GGA-PBEsol run on SiO2(101) (α-cristobalite, 4.9 single silanols/nm²), band of the C-C stretch of CH bonded to two C (mixed with the bend of CH bonded to two C; the 3rd highest in wavenumber of 4 such; one mode per cell) at the reacting site after the step O-H* + SiPh(OMe)3 → O-SiPh(OMe)2* + MeOH, 1.6 nm² cell (remark: not checked against measurements; another conformer than in r2SCAN+rVV10; the product may have lower forms) finished: integrated IR absorption intensity per cell, polarised along the surface normal = 0.7 km/mol